Simulation summary

r²SCAN shifted to the HSE06 gap gives the sodium manganese protactinium nitride NaMnPaN3 [C2/m] a static refractive index n(0) of 2.94, an electronic part of the relative permittivity (εel) of 8.62, a refractive index at 589 nm of 3.38, an optical birefringence (λ → ∞) of 0.539, a 589 nm birefringence of 0.880 and a direct absorption onset at α = 1 μm⁻¹ of 1.53 eV.

r²SCAN+rVV10 shifted to the HSE06 gap predicts that the indium gallium hafnium chloride InGaHfCl6 [P312] has a static refractive index n(0) of 1.98, an electronic part of the relative permittivity (εel) of 3.91, a refractive index at 589 nm of 2.07, an optical birefringence (λ → ∞) of 0.089, a 589 nm birefringence of 0.116 and a constringence of 14.

r²SCAN shifted to the HSE06 gap gives Bi3SbO7 [P-1] a static refractive index n(0) of 2.25, an electronic part of the relative permittivity (εel) of 5.08, a refractive index at 589 nm of 2.34, an optical birefringence (λ → ∞) of 0.077, a 589 nm birefringence of 0.086 and a constringence of 21.

r²SCAN+U shifted to the HSE06 gap predicts that the zirconium vanadium fluoride ZrV2F8 [C2/m] has a static refractive index n(0) of 1.60, an electronic part of the relative permittivity (εel) of 2.56, a refractive index at 589 nm of 1.64, an optical birefringence (λ → ∞) of 0.083, a 589 nm birefringence of 0.121 and a constringence of 14.

r²SCAN+U shifted to the HSE06 gap predicts that MgVBO4 [Cmcm] has a static refractive index n(0) of 1.91, an electronic part of the relative permittivity (εel) of 3.64, a refractive index at 589 nm of 1.94, an optical birefringence (λ → ∞) of 0.172, a 589 nm birefringence of 0.198 and a constringence of 32.

r²SCAN+rVV10 shifted to the HSE06 gap predicts that C12H28N2O4Pd [P-1] has a static refractive index n(0) of 1.60, an electronic part of the relative permittivity (εel) of 2.54, a refractive index at 589 nm of 1.61, an optical birefringence (λ → ∞) of 0.125, a 589 nm birefringence of 0.139 and a constringence of 44.

r²SCAN+rVV10 shifted to the HSE06 gap gives (HBr)2(HI) [Cmc21] a static refractive index n(0) of 1.79, an electronic part of the relative permittivity (εel) of 3.20, a refractive index at 589 nm of 1.83, an optical birefringence (λ → ∞) of 0.251, a 589 nm birefringence of 0.283 and a constringence of 25.

r²SCAN shifted to the HSE06 gap predicts that Cs2Mg(SeO4)2·6H2O Tutton's salt has a static refractive index n(0) of 1.55, an electronic part of the relative permittivity (εel) of 2.39, a refractive index at 589 nm of 1.56, an optical birefringence (λ → ∞) of 0.010, a 589 nm birefringence of 0.010 and a constringence of 63. As measured, it has a size of the birefringence of 0.0058 (monoclinic Tutton's salt, single crystal, at 589 nm).

r²SCAN shifted to the HSE06 gap gives Ba2HoCu3O6 [P4/mmm] a static refractive index n(0) of 2.18, an electronic part of the relative permittivity (εel) of 4.76, a refractive index at 589 nm of 2.30, an optical birefringence (λ → ∞) of 0.327, a 589 nm birefringence of 0.435 and a direct absorption onset at α = 1 μm⁻¹ of 3.06 eV.

r²SCAN shifted to the HSE06 gap gives Y3CuSiS7 [P6_3] a static refractive index n(0) of 2.56, an electronic part of the relative permittivity (εel) of 6.54, a refractive index at 589 nm of 2.70, an optical birefringence (λ → ∞) of 0.070, a 589 nm birefringence of 0.094 and a constringence of 14.

r²SCAN shifted to the HSE06 gap gives LiNbO3 [Pbcm] a static refractive index n(0) of 2.21, an electronic part of the relative permittivity (εel) of 4.88, a refractive index at 589 nm of 2.28, an optical birefringence (λ → ∞) of 0.038, a 589 nm birefringence of 0.047 and a constringence of 22. Measurements on LiNbO3 (R3c) find a refractive index of 2.2 (at 1060 nm, 298 K), an electronic permittivity of 4.5 (single crystal, at 1060 nm, square of refractive index at 1.06 um) and a size of the birefringence of 0.09 (single crystal, at 589 nm).

r²SCAN+U shifted to the HSE06 gap gives nickel orthoborate kotoite a static refractive index n(0) of 1.86, an electronic part of the relative permittivity (εel) of 3.46, a refractive index at 589 nm of 1.89, an optical birefringence (λ → ∞) of 0.033, a 589 nm birefringence of 0.037 and a constringence of 44.

r²SCAN+rVV10 shifted to the HSE06 gap predicts that ZnSb4(NH3)6S7 [P-1] has a static refractive index n(0) of 2.37, an electronic part of the relative permittivity (εel) of 5.59, a refractive index at 589 nm of 2.60, an optical birefringence (λ → ∞) of 0.147, a 589 nm birefringence of 0.228 and a direct absorption onset at α = 1 μm⁻¹ of 2.63 eV.

r²SCAN+rVV10 shifted to the HSE06 gap predicts that the lanthanum silver tin selenide La3AgSnSe7 [P6_3] has a static refractive index n(0) of 2.80, an electronic part of the relative permittivity (εel) of 7.81, a refractive index at 589 nm of 3.09, an optical birefringence (λ → ∞) of 0.024, a 589 nm birefringence of 0.011 and a direct absorption onset at α = 1 μm⁻¹ of 2.59 eV.

r²SCAN shifted to the HSE06 gap gives AlAsO4 [P21] a static refractive index n(0) of 1.51, an electronic part of the relative permittivity (εel) of 2.27, a refractive index at 589 nm of 1.52, an optical birefringence (λ → ∞) of 0.003, a 589 nm birefringence of 0.003 and a constringence of 64. In the lab, AlAsO4 (trigonal, P3121) shows a refractive index of 1.596 (at 589.6 nm).

r²SCAN shifted to the HSE06 gap gives K3Nb3O6(BO3)2 [P31m] a static refractive index n(0) of 1.97, an electronic part of the relative permittivity (εel) of 3.88, a refractive index at 589 nm of 2.03, an optical birefringence (λ → ∞) of 0.004, a 589 nm birefringence of 0.001 and a constringence of 23.

r²SCAN shifted to the HSE06 gap gives Li2U3V2O15 [I41/amd] a static refractive index n(0) of 1.94, an electronic part of the relative permittivity (εel) of 3.78, a refractive index at 589 nm of 2.00, an optical birefringence (λ → ∞) of 0.086, a 589 nm birefringence of 0.098 and a constringence of 24.

r²SCAN shifted to the HSE06 gap predicts that half-Heusler HfNiSi has a static refractive index n(0) of 4.11, an electronic part of the relative permittivity (εel) of 16.9, a refractive index at 589 nm of 5.65, a direct absorption onset at α = 1 μm⁻¹ of 1.62 eV, a calculated blueshift of the absorption onset from the bandgap of 0.73 eV and a direct absorption onset at α = 10 μm⁻¹ of 1.80 eV.

r²SCAN+rVV10 shifted to the HSE06 gap gives CsNCl [P21/c] a static refractive index n(0) of 1.48, an electronic part of the relative permittivity (εel) of 2.18, a refractive index at 589 nm of 1.49, an optical birefringence (λ → ∞) of 0.045, a 589 nm birefringence of 0.046 and a constringence of 53.

r²SCAN+rVV10 shifted to the HSE06 gap gives the sodium indium chloride Na5InCl8 [Cmmm] a static refractive index n(0) of 1.63, an electronic part of the relative permittivity (εel) of 2.66, a refractive index at 589 nm of 1.65, an optical birefringence (λ → ∞) of 0.008, a 589 nm birefringence of 0.008 and a constringence of 43.

r²SCAN+U shifted to the HSE06 gap gives the strontium calcium cobalt fluoride SrCa2CoF8 [P2/m] a static refractive index n(0) of 1.50, an electronic part of the relative permittivity (εel) of 2.25, a refractive index at 589 nm of 1.51, an optical birefringence (λ → ∞) of 0.007, a 589 nm birefringence of 0.007 and a constringence of 86.

r²SCAN+U+rVV10 shifted to the HSE06 gap gives Tl2WI2Cl4 [C2/m] a static refractive index n(0) of 2.29, an electronic part of the relative permittivity (εel) of 5.24, a refractive index at 589 nm of 2.45, an optical birefringence (λ → ∞) of 0.089, a 589 nm birefringence of 0.121 and a direct absorption onset at α = 1 μm⁻¹ of 2.99 eV.

r²SCAN+rVV10 shifted to the HSE06 gap predicts that the barium gold phosphide Ba2AuP [R-3m] has a static refractive index n(0) of 3.08, an electronic part of the relative permittivity (εel) of 9.48, a refractive index at 589 nm of 3.90, an optical birefringence (λ → ∞) of 0.158, a 589 nm birefringence of 0.138 and a direct absorption onset at α = 1 μm⁻¹ of 1.18 eV.

r²SCAN shifted to the HSE06 gap gives the cesium lead indium fluoride CsPbInF6 [Imma] a static refractive index n(0) of 1.57, an electronic part of the relative permittivity (εel) of 2.46, a refractive index at 589 nm of 1.58, an optical birefringence (λ → ∞) of 0.017, a 589 nm birefringence of 0.019 and a constringence of 47.